DFT results

At the ωB97X-D3(BJ) level, the gas-phase oxidative addition Rh(hfac)(CO)2 + CH3OH → RhH(CH3O)(hfac)(CO)2 (hfac: hexafluoroacetylacetonate) shows a first reactant's Hirshfeld charge on rhodium of 0.25 e, a length of the oxygen–hydrogen bond that reacts in the second reactant of 0.96 Å, a Mayer bond order of the second reactant's reacting oxygen–hydrogen bond of 0.98 and a Hirshfeld (stockholder) charge of oxygen in the second reactant of -0.26 e.